Simulation summary

When SnGeSi2O8 in No. 47 is calculated with PBE, the formation energy is -1.85 eV/atom. When Mg4Ir10CoNiB4 in P4/m (-2.4% biaxial strain in the (001) plane) is calculated with PBEsol, the strain component in the direction normal to (001) is 1.775 %.